DFT results

Calculations on the (110) surface of Pd5Te (C2/m) (9.2 Å film) with vdW-DF-cx yield a vacuum work function of 4.91 eV.

With WC, we obtain for a neutral In vacancy (V(In)) (next to 12 Cu, 1 In and 3 Sn) in Cu₈In₃Sn (P3m1, no. 156) (simulation box of 36 atoms) a density of states N(E) averaged over approximately EF ± 0.4 eV of 0.287 states/eV per atom.

With hybrid DFT (HSE06), we obtain for the (100) ordered SrS₀.₈Se₀.₂ surface (C2/m, no. 12) (18.4 Å thick film) an E_surf of 1.15 J m⁻².

Calculations on the (010) MnNi₅ surface (Cmmm, no. 65) (10.5 Å thick film) with DFT (r2SCAN) yield a density of states N(E) averaged over approximately EF ± 0.2 eV of 0.793 states/eV per atom, a spin polarization near EF of -74.47 % and a largest on-site spin moment of 3.605 Bohr magnetons.

Calculations on Y3Au2Al (P4/mmm) with PET-MAD-S 1.6 (machine-learned potential) yield a volume of 23.3 A^3/atom.

With DFT (PBEsol), we obtain for Hf₅Mn₂Ru₄Sc (I4/mmm, no. 139) a theoretical density of 12.61 g/cm^3, a mean NN distance of 2.737 Å, a lattice parameter along the a axis of 4.481 Å, a lattice constant c of 19.04 Å, a mean interatomic distance between scandium and its 14 nearest neighbouring atoms of 2.939 Å and a mean interatomic distance between hafnium and its 14 nearest neighbouring atoms of 2.925 Å.

Calculations on Ba₆NPd (R3̄, no. 148) with hybrid DFT (HSE06) yield a density of states N(E) averaged over approximately EF ± 0.4 eV of 0.794 states/eV per atom.

Calculations on a neutral In vacancy (V(In)) (next to 1 As and 3 N) in ordered In₁.₅Ga₁.₅N₂As (Cm, no. 8) (supercell size: 36 atoms, reference: pure elements) with DFT (PBEsol) yield a formation energy of -0.05 eV.

Calculations on a Zr-for-Sc substitution (Zr(Sc)) (5-fold site) in AlO₆Sc₃ (C2/m, no. 12) (1 in every 12 substituted) with DFT (r2SCAN) yield a substitution energy E_sub of 1.84 eV.

Calculations on the (100) CaGe₂IrMn surface (I4̄m2, no. 119) (4.0 Å thick film) with v2-sregTM yield a magnetization M of 0.78 Bohr magnetons per atom.

Calculations on a neutral Li vacancy (V(Li)) (site 2 of 3) in F₃Li₃MoO₃ (R3, no. 146) (simulation box of 40 atoms) with DFT (r2SCAN) yield an average displacement of first-nearest-neighbor atoms away from the defect site of 0.113 Å and a largest host-atom relaxation distance of 0.134 Å.

Calculations on AlMg₂Pd (P6₃/mmc, no. 194) with PET-MAD-S 1.6 (machine-learned potential) yield a volume of 17.9 A^3/atom.

Calculations on the (0001) Al₃Zn₂ surface (P3̄m1, no. 164) (11.5 Å thick film) with DFT (PBEsol) yield an E_surf of 0.79 J m⁻².

With DFT (r2SCAN), we obtain for the (112̄0) InSbSe₂ surface (R3̄m, no. 166) (10.4 Å thick film) a vacuum work function of 4.09 eV.

With hybrid DFT (HSE06), we obtain for Hf substituting for Ti (3-fold site) in Ti8SiC3 (R-3m) (1 in 16) a density of states N(E) averaged over approximately EF ± 0.4 eV of 0.420 states/eV per atom.

Calculations on AuPt₂Ru (R3̄m, no. 166) with DFT (PBEsol) yield a lowest optical phonon frequency at Γ (imaginary shown as negative) of 50.38 cm-1.